r2SCAN with HSE06 band edges gives YPt3 on ZnO(10-10) (remark: this method failed its lab check) a Schottky barrier Φn of -0.19 eV and a Schottky barrier Φp of 2.69 eV.

r2SCAN+rVV10 with HSE06 band edges predicts that the cubic Ir(111)/SiO2(100) (I-42d) interface (remark: this method failed a lab check: a barrier's change between two metals on one substrate) has a Schottky barrier Φn of 3.77 eV and a Schottky barrier Φp of 4.05 eV.

r2SCAN with hybrid band edges predicts that Ba0.6Zr0.4O1.4 on a GaN substrate (remark: a learned potential made the glass; this method failed a lab check: barrier for electrons) has a conduction band offset Ec(insulator) − Ec(semiconductor) of 1.749 eV.

r2SCAN+rVV10 with HSE06 band edges gives CuAu(101) on Y2SiO5(−111) (X2 oxyorthosilicate structure) a Schottky barrier Φn of 3.55 eV.

r2SCAN with HSE06 band edges predicts that an Os contact on AlGaAs2(110) (remark: this method failed a lab check: a barrier's change between two contacts on one III–V crystal; this method failed a lab check: a barrier's change between two nitrides or other such compounds on Si or Ge) has a Schottky barrier Φn of 0.67 eV and a Schottky barrier Φp of 1.07 eV.

r2SCAN+rVV10 with HSE06 band edges predicts that the C49 ZrSi2(010)/monoclinic SrNb2O6(010) interface (remark: this method failed a lab check: a barrier's change between two metals on one substrate) has a Schottky barrier Φn of 0.27 eV and a Schottky barrier Φp of 4.24 eV.

r2SCAN with hybrid band edges predicts that Hf0.6Al0.4O1.8 on a 1L-MoTe2 substrate (remark: a learned potential made the glass; this method failed its lab check) has a conduction band offset Ec(insulator) − Ec(semiconductor) of 1.986 eV and a valence band offset Ev(semiconductor) − Ev(insulator) of 3.224 eV.

r2SCAN+rVV10 with HSE06 band edges predicts that the tetragonal ZrS(001)/trigonal La2O2S(01-11) interface (remark: this method failed a lab check: a barrier's change between two metals on one substrate) has a Schottky barrier Φn of 1.41 eV and a Schottky barrier Φp of 2.68 eV.

r2SCAN with hybrid band edges predicts that Y2Zr2O7 on a GaN substrate (remark: a learned potential made the glass; this method failed a lab check: barrier for electrons) has a conduction band offset Ec(insulator) − Ec(semiconductor) of 1.394 eV.

r2SCAN with HSE06 band edges predicts that MoB on AlN(10-10) (remark: this method failed its lab check) has a Schottky barrier Φn of 2.75 eV and a Schottky barrier Φp of 2.86 eV.

r2SCAN with HSE06 band edges predicts that TaSn2 on 6H-SiC(0001) (remark: this method failed its lab check) has a Schottky barrier Φn of 0.92 eV and a Schottky barrier Φp of 1.99 eV.

r2SCAN with HSE06 band edges gives an YC2 contact on ZnTe(001) (remark: this method failed its lab check) a Schottky barrier Φn of 0.51 eV and a Schottky barrier Φp of 1.45 eV.